Simulation summary

Calculations on a Zn atom (bonded to 4 O at 1.93 to 2.26 Å) in amorphous GaZnO_x (Ga/Zn = 1/5) (defect-free, quenched sample 7) with DFT-r2SCAN (remark: such values missed their lab check; a learned potential made the glass) yield a quadrupole coupling C_Q of ⁶⁷Zn of 33.9 MHz and a field-gradient asymmetry η of 0.56. Calculations on a Zn atom (bonded to 3 O and 1 H; to 3 O without the defect; 1.70 Å from the defect) at an O vacancy with one H 2.2 Å away (charge -1; as H on metal; the missing O was bonded to 4 Zn; the metals nearest to the vacant site are Zn at 1.6 Å, Zn at 1.6 Å, Zn at 1.9 Å, Zn at 2.3 Å and Zn at 3.4 Å) in amorphous InZnO_x (In/Zn = 1/5) with HSE06 on r²SCAN geometries (remark: such values missed their lab check; a learned potential made the glass; it may ionize in a larger cell; metals trap two of the electrons, and in HSE06 such forms are almost never as stable as charge +1) yield a quadrupole coupling C_Q of ⁶⁷Zn of 34.0 MHz. Calculations on a Zn atom (bonded to 5 O; 3.54 Å from the defect) at an O vacancy (charge +2; the missing O was bonded to 2 In, 1 Ga and 1 Zn; nearest metals Ga at 1.6 Å, Zn at 1.9 Å, In at 2.5 Å, In at 2.7 Å and In at 3.3 Å) in amorphous In-Ga-Zn oxide (In:Ga:Zn = 2:1:2) with DFT-r2SCAN (remark: such values missed their lab check; a learned potential made the glass; includes a lasting rearrangement of the glass) yield a quadrupole coupling C_Q of ⁶⁷Zn of -8.5 MHz and a field-gradient asymmetry η of 0.48. With DFT-r2SCAN, we obtain for a Zn atom (bonded to 4 O; 2.41 Å from the defect) at an O vacancy (charge +2; the missing O was bonded to 1 In and 3 Zn; nearest metals Zn at 2.2 Å, Zn at 2.4 Å, Zn at 2.4 Å, In at 2.6 Å and Zn at 3.1 Å) in amorphous InZnO_x (In/Zn = 1/3) (remark: such values missed their lab check; a learned potential made the glass) a quadrupole coupling C_Q of ⁶⁷Zn of 46.3 MHz and a field-gradient asymmetry η of 0.44. Calculations on a Zn atom (bonded to 5 O; to 4 O without the defect; 2.69 Å from the defect) at an O vacancy holding one H (charge -1; as H on metal; the missing O was bonded to 3 Ga; nearest metals Ga at 1.5 Å, Ga at 2.0 Å, Zn at 2.7 Å, Ga at 2.8 Å and Zn at 3.4 Å) in amorphous GaZnO_x (Ga/Zn = 2/1) with DFT-r2SCAN (remark: such values missed their lab check; a learned potential made the glass; metals trap two of the electrons) yield a quadrupole coupling C_Q of ⁶⁷Zn of -10.2 MHz and a field-gradient asymmetry η of 0.31. With DFT-r2SCAN, we obtain for a Zn atom (neighbours O at 1.93, 1.95 and 1.98 Å; H at 1.65 Å; nearest metal Zn at 2.77 Å; 1.65 Å from the defect) at interstitial H (charge -1; as H on metal; nearest metals Zn at 1.7 Å, In at 2.0 Å, Zn at 2.7 Å, In at 2.8 Å and Zn at 2.9 Å) in amorphous InZnO_x (In/Zn = 1/2) (remark: such values missed their lab check; a learned potential made the glass; usually not the lowest form at this charge; includes a lasting rearrangement of the glass) a quadrupole coupling C_Q of ⁶⁷Zn of 13.2 MHz and a field-gradient asymmetry η of 0.10. Calculations on a Zn atom (bonded to 5 O; to 6 O without the defect; 2.65 Å from the defect) at an O vacancy (charge +2; the missing O was bonded to 2 Ga and 1 Zn; nearest metals Ga at 2.5 Å, Zn at 2.7 Å, Ga at 2.7 Å, Ga at 2.9 Å and Ga at 3.1 Å) in amorphous mixed oxide of indium, gallium and zinc in the atomic proportions 1:2:1 with LAK on r²SCAN geometries (remark: such values missed their lab check; a learned potential made the glass) yield a quadrupole coupling C_Q of ⁶⁷Zn of -19.5 MHz. Calculations on a Zn atom (bonded to 4 O; 3.92 Å from the defect) at an O vacancy with one H 2.5 Å away (charge -1; as H on metal; the missing O was bonded to 2 In and 1 Ga; the metals nearest to the vacant site are In at 1.4 Å, Ga at 1.6 Å, In at 2.2 Å, In at 3.2 Å and In at 3.5 Å) in amorphous mixed oxide of indium, gallium and zinc in the atomic proportions 10:1:1 with HSE06 on r²SCAN geometries (remark: such values missed their lab check; a learned potential made the glass; metals trap two of the electrons, and in HSE06 such forms are almost never as stable as charge +1) yield a quadrupole coupling C_Q of ⁶⁷Zn of 16.7 MHz. With DFT-r2SCAN, we obtain for a Zn atom (bonded to 4 O; 3.61 Å from the defect) at interstitial H (charge -1; as H on metal; nearest metals Zn at 1.7 Å, Zn at 1.8 Å, Zn at 2.3 Å, Zn at 2.4 Å and Zn at 2.7 Å) in amorphous GaZnO_x (Ga/Zn = 1/1) (remark: such values missed their lab check; a learned potential made the glass; usually not the lowest form at this charge; includes a lasting rearrangement of the glass) a quadrupole coupling C_Q of ⁶⁷Zn of -18.7 MHz and a field-gradient asymmetry η of 0.71. With HSE06 on r²SCAN geometries, we obtain for a Zn atom (bonded to 4 O; 3.96 Å from the defect) at an O vacancy holding one H (charge -1; as H on metal; the missing O was bonded to 1 Ga and 3 Zn; nearest metals Ga at 1.7 Å, Zn at 1.9 Å, Zn at 2.1 Å, Zn at 2.3 Å and Ga at 3.5 Å) in amorphous GaZnO_x (Ga/Zn = 1/2) (remark: such values missed their lab check; a learned potential made the glass; metals trap two of the electrons, and in HSE06 such forms are almost never as stable as charge +1) a quadrupole coupling C_Q of ⁶⁷Zn of 15.6 MHz. Calculations on a Zn atom (bonded to 4 O; 2.24 Å from the defect) at an O vacancy (charge +2; the missing O was bonded to 1 Ga and 3 Zn; nearest metals Zn at 2.2 Å, Zn at 2.3 Å, Zn at 2.3 Å, Ga at 2.7 Å and Zn at 3.2 Å) in amorphous mixed oxide of indium, gallium and zinc in the atomic proportions 1:1:2 with LAK on r²SCAN geometries (remark: such values missed their lab check; a learned potential made the glass) yield a quadrupole coupling C_Q of ⁶⁷Zn of 48.5 MHz. With DFT-r2SCAN, we obtain for a Zn atom (bonded to 4 O; 3.19 Å from the defect) at interstitial H (charge -1; as H on metal; nearest metals In at 1.8 Å, In at 1.9 Å, Ga at 2.9 Å, Ga at 3.0 Å and Ga at 3.1 Å) in amorphous mixed oxide of indium, gallium and zinc in the atomic proportions 3:2:1 (remark: such values missed their lab check; a learned potential made the glass; usually not the lowest form at this charge; includes a lasting rearrangement of the glass; the sign means little, as η is near 1) a quadrupole coupling C_Q of ⁶⁷Zn of 18.5 MHz and a field-gradient asymmetry η of 0.93. With HSE06 on r²SCAN geometries, we obtain for a Zn atom (bonded to 4 O at 1.87 to 2.12 Å) in amorphous mixed oxide of indium, gallium and zinc in the atomic proportions 1:4:1 (defect-free, quenched sample 4) (remark: such values missed their lab check; a learned potential made the glass) a quadrupole coupling C_Q of ⁶⁷Zn of 29.4 MHz. With HSE06 on r²SCAN geometries, we obtain for a Zn atom (bonded to 4 O at 1.91 to 2.03 Å) in amorphous mixed oxide of indium, gallium and zinc in the atomic proportions 2:3:1 (defect-free, quenched sample 6) (remark: such values missed their lab check; a learned potential made the glass) a quadrupole coupling C_Q of ⁶⁷Zn of 13.3 MHz. With DFT-r2SCAN, we obtain for a Zn atom (bonded to 3 O; 3.97 Å from the defect) at an O vacancy holding one H (charge +1; as H on metal; the missing O was bonded to 2 In and 2 Zn; nearest metals Zn at 1.9 Å, Zn at 1.9 Å, In at 2.1 Å, In at 2.5 Å and Zn at 3.7 Å) in amorphous In-Ga-Zn oxide (In:Ga:Zn = 3:1:1) (remark: such values missed their lab check; a learned potential made the glass) a quadrupole coupling C_Q of ⁶⁷Zn of 51.9 MHz and a field-gradient asymmetry η of 0.33. With HSE06 on r²SCAN geometries, we obtain for a Zn atom (bonded to 4 O; 2.96 Å from the defect) at interstitial H (charge -1; as a hydroxyl; nearest metals Ga at 2.3 Å, Zn at 2.3 Å, Zn at 2.6 Å, Zn at 2.7 Å and Zn at 2.8 Å) in amorphous mixed oxide of indium, gallium and zinc in the atomic proportions 1:3:6 (remark: such values missed their lab check; a learned potential made the glass; metals trap two of the electrons, and in HSE06 such forms are almost never as stable as charge +1; the sign means little, as η is near 1) a quadrupole coupling C_Q of ⁶⁷Zn of -15.3 MHz. Calculations on a Zn atom (bonded to 4 O; 3.54 Å from the defect) (the lower in coupling of 2 such) at an O vacancy (charge +2; the missing O was bonded to 1 In and 2 Zn; nearest metals Zn at 2.0 Å, In at 2.1 Å, Zn at 2.4 Å, Zn at 3.4 Å and Zn at 3.4 Å) in amorphous In-Zn oxide (In:Zn = 1:1) with LAK on r²SCAN geometries (remark: such values missed their lab check; a learned potential made the glass; includes a lasting rearrangement of the glass) yield a quadrupole coupling C_Q of ⁶⁷Zn of 16.0 MHz. With DFT-r2SCAN, we obtain for a Zn atom (bonded to 4 O at 1.92 to 1.99 Å) in amorphous InZnO_x (In/Zn = 2/1) (defect-free, quenched sample 4) (remark: such values missed their lab check; a learned potential made the glass) a quadrupole coupling C_Q of ⁶⁷Zn of -8.3 MHz and a field-gradient asymmetry η of 0.73. With HSE06 on r²SCAN geometries, we obtain for a Zn atom (bonded to 4 O; 3.03 Å from the defect) at an O vacancy holding two H (charge +2; as one H on metal and a hydroxyl; the missing O was bonded to 3 Ga; nearest metals Ga at 1.9 Å, Ga at 2.0 Å, Ga at 2.1 Å, Zn at 3.0 Å and Ga at 3.1 Å) in amorphous Ga-Zn oxide (Ga:Zn = 5:1) (remark: such values missed their lab check; a learned potential made the glass) a quadrupole coupling C_Q of ⁶⁷Zn of -11.9 MHz. With LAK on r²SCAN geometries, we obtain for a Zn atom (bonded to 3 O; to 4 O without the defect; 1.95 Å from the defect) at an O vacancy (charge 0; the missing O was bonded to 1 In and 3 Zn; nearest metals In at 1.8 Å, Zn at 1.9 Å, Zn at 2.1 Å, Zn at 2.7 Å and Zn at 3.7 Å) in amorphous In-Ga-Zn oxide (In:Ga:Zn = 5:1:6) (remark: such values missed their lab check; a learned potential made the glass) a quadrupole coupling C_Q of ⁶⁷Zn of 23.9 MHz. Calculations on a Zn atom (bonded to 4 O at 1.93 to 2.13 Å) in amorphous mixed oxide of indium, gallium and zinc in the atomic proportions 1:1:4 (defect-free, quenched sample 6) with HSE06 on r²SCAN geometries (remark: such values missed their lab check; a learned potential made the glass) yield a quadrupole coupling C_Q of ⁶⁷Zn of 29.3 MHz. Calculations on a Zn atom (bonded to 4 O; 3.19 Å from the defect) at an O vacancy holding one H (charge +1; as H on metal; the missing O was bonded to 2 In and 1 Ga; nearest metals In at 1.9 Å, In at 2.1 Å, Ga at 2.8 Å, Zn at 3.3 Å and Ga at 3.4 Å) in amorphous mixed oxide of indium, gallium and zinc in the atomic proportions 1:3:2 with HSE06 on r²SCAN geometries (remark: such values missed their lab check; a learned potential made the glass) yield a quadrupole coupling C_Q of ⁶⁷Zn of 30.2 MHz.